Simulation summary

At the rev-vdW-DF2 level, cyclo[CH2CH2CH2CH2CH2CH2] adsorbed on Mo/Si-terminated tetragonal MoSi2(110) shows a minimum bond length from adsorbed-species hydrogen to surface molybdenum of 2.09 Å and a C–C bond distance in the adsorbate of 1.53 Å.